crystal  method  interface energy per unit area [J m-2]
Si(111) with an α-FeSi₂ overlayer, with segregated Sb  r2SCAN  1.41
Si(110) with a Ni₂Si overlayer, with segregated Sn  r2SCAN  1.11
Nb4N5 on AlGaN2(0001)  r2SCAN  1.08
H-terminated diamond(100) with a ZrAg overlayer  r2SCAN  1.44
O-terminated diamond(100) with a WB₂ overlayer  r2SCAN  -0.80
Ga₂AsP(001) with a RhIn overlayer  r2SCAN  0.88
Si(110) with a ZrSi₂ overlayer, with segregated Ge  r2SCAN  1.30
AlGaSb₂(001) with an Er overlayer  r2SCAN  -1.96
Si(100) with a Ni₂B overlayer  r2SCAN  0.53
TaSi2 on Si(111), with segregated Ca  r2SCAN  1.50
GaN(0001̄) with a ScZn overlayer  r2SCAN  -0.05
Si(100) with an Y₅Si₃ overlayer  r2SCAN  0.47
Si(111) with a WSi₂ overlayer, with segregated Ge  r2SCAN  1.72
GaN(0001̄) with an YAs overlayer  r2SCAN  1.53
Ga₂AsSb(110) with a WGe₂ overlayer  r2SCAN  1.14
Pt3In on AlGaN2(0001)  r2SCAN  0.88
β-Ga₂O₃(001) with a MoSi₂ overlayer  r2SCAN  1.77
GaAs(110) with a ScH₂ overlayer  r2SCAN  0.51
ZnO(0001) with a Gd₃Si₅ overlayer  r2SCAN  -2.95
Si(111) with a CoSi₂ overlayer, with segregated W  r2SCAN  0.88
3C-SiC(110) with a Sc₅Sn₃ overlayer  r2SCAN  1.65
Si(100) with an ErSi overlayer, with segregated Hf  r2SCAN  0.70
InGaP₂(110) with a VSi₂ overlayer  r2SCAN  1.61
β-Ga₂O₃(100) with a NbB₂ overlayer  r2SCAN  1.93